According to r2SCAN+SOC, Cd substituting for Al (site 1 of 2) in CuAl3 (I4/mmm) (1 in 24) has a substitution energy of 0.6 eV.

At the DFT-PBEsol level, Ru3RhPt2 (P3m1) shows a density of states N(E) averaged over approximately E<sub>F</sub> ± 0.2 eV of 1.091 states/eV per atom, a Voigt–Reuss–Hill shear modulus of 111.8 GPa, a VRH Young's modulus of 299.6 GPa, an elastic constant C<sub>11</sub> of 547.0 GPa, an elastic constant C<sub>12</sub> of 208.1 GPa and an elastic constant C<sub>13</sub> of 194.3 GPa.